DFT results

- monoclinic Hf4Zr2TiIrSi8 [Pm, No. 6]: DFT-PBEsol ΔH_f -0.80 eV atom⁻¹